Au2PtMgO4 (P2/m) by r²SCAN => highest polar longitudinal frequency 670 cm-1